Compound & Space group & System & Functional & Calculated band gap [eV] \\
\hline
ordered Cd$_{0.2}$Zn$_{0.8}$Te & No. 82 & (100)-oriented surface, 19.4 Å film & hybrid DFT (HSE06) & 1.91 \\
Mn$_{3}$C$_{2}$ & No. 167 & (0001)-oriented surface, 8.8 Å film & DFT-PBEsol & 0.00 \\
Pd3Au4Cu & C2/m & (010) surface, 4.0 Å film & hybrid DFT (HSE06) & 0.00 \\
Al$_{5}$Ni$_{2}$Co$_{2}$Ir & No. 99 & (110)-oriented surface, 8.2 Å film & hybrid DFT (HSE06) & 0.00 \\
CoCs$_{3}$H$_{6}$ & No. 225 & (110)-oriented surface, 6.2 Å film & PBEsol+DMFT & 0.94 \\
Mn2Ga2Sn & - & (0001) film, about 15 Å thick (on the ordered crystal's own axes) & rev-vdW-DF2 & 0.00 \\
CoSc$_{2}$As & No. 38 & - & hybrid DFT (HSE06) & 0.00 \\
Ti2VSe6 & C2/m & - & HISS & 0.00 \\
Cd$_{3}$S$_{2}$Se & No. 9 & (010)-oriented surface, 7.3 Å film & DFT (r2SCAN) & 1.91 \\
Al$_{4}$GaAg$_{2}$ & No. 166 & (11$\bar{2}$0)-oriented surface, 6.0 Å film & hybrid DFT (HSE06) & 0.00 \\
Hf2Zr2Nb3N7 & C2/m & (001) surface, 14.0 Å film & DFT-PBEsol & 0.00 \\
Mg$_{3}$Ba & No. 225 & (110)-oriented surface, 5.5 Å film & DFT (LDA) & 0.00 \\